Calculated properties

Compound; Symmetry; System; Method; Remark; Result
MgZn2O3; I4/mmm; -1.5% uniaxial strain along [001]; rigid-ion Morse (force field); -; "strain energy 1.785 meV/atom; longitudinal stress in uniaxial tension (+) or compression (−) -4.234 GPa"
Ba2NH; R-3m; -1% (0001) biaxial strain; RPBE; -; "strain energy 1.351 meV/atom; mean biaxial stress (tension positive) -0.864 GPa"
wurtzite CdS; -; +0.5% (0001) biaxial strain; MS2; -; "strain energy 0.314 meV/atom; mean biaxial stress (tension positive) 0.426 GPa"
inverse perovskite LiBaF3; -; +3% [001] uniaxial strain; LDA; -; "strain energy 4.563 meV/atom; longitudinal stress in uniaxial tension (+) or compression (−) 4.013 GPa"
zinc-blende AlP; F-43m; +2% [001] uniaxial strain; PET-OMAD-S (machine-learned potential); -; "strain energy 2.073 meV/atom; longitudinal stress in uniaxial tension (+) or compression (−) 1.642 GPa"
MgGeN2; R3m; -2.4% (0001) biaxial strain; PBE; -; "strain energy 15.36 meV/atom; mean biaxial stress (tension positive) -8.345 GPa"
AlN; -; -2.25% (0001) biaxial strain, out-of-plane dimension fixed; PET-MAD-S 1.6+D3(BJ) (machine-learned potential); -; "strain energy 17.70 meV/atom; mean biaxial stress (tension positive) -12.94 GPa"
fluorite-type SrCl2; -; uniaxial strain ∥ [111]: -4.5%, transverse dimensions constant; r2SCAN; -; "strain energy 11.30 meV/atom; longitudinal stress in uniaxial tension (+) or compression (−) -2.679 GPa"
LiBSiO4; I-4; +1.6% biaxial strain in the (001) plane; PET-OMAD-S (machine-learned potential); -; "strain energy 2.166 meV/atom; mean biaxial stress (tension positive) 2.278 GPa"
zinc-blende ZnO; -; +1.5% (001) biaxial strain; Tersoff (force field); -; "strain energy 2.156 meV/atom; mean biaxial stress (tension positive) 1.731 GPa"
ZnSe; -; -1.6% [001] uniaxial strain; rev-vdW-DF2; -; "strain energy 0.810 meV/atom; longitudinal stress in uniaxial tension (+) or compression (−) -0.678 GPa"
AuIn2; Fm-3m; -3% (001) biaxial strain, out-of-plane dimension fixed; r2SCAN; doubtful; strain energy 22.19 meV/atom